DFT results

1. Si at the Σ3 (111)[1-10] symmetric tilt grain boundary in bcc W, interstitial, 2.87 solute atoms per nm²: LAK + Landauer transport (remark: the same calculation in r2SCAN missed its lab check on pure metals' clean boundaries; may not be converged) ΔγGB (specific resistance change from the clean GB) -0.11 fΩ m², resistance–area product (RA) 1.56 fΩ m², electron reflection coefficient R (mean) 53.5 %, Landauer conductance per unit area 0.3424 ×10¹⁵ S/m²
2. boron-containing Σ = 3 (112)[1-10] symmetrical tilt boundary in face-centred cubic Cu, interstitial impurity, 3.19 impurity atoms per nm²: LAK + Landauer transport (remark: the same calculation in r2SCAN missed its lab check on pure metals' clean boundaries; the solute changed the boundary's structure; may not be converged) ΔγGB (specific resistance change from the clean GB) 0.162 fΩ m², resistance–area product (RA) 0.271 fΩ m², electron reflection coefficient R (mean) 23.4 %, Landauer conductance per unit area 0.8620 ×10¹⁵ S/m²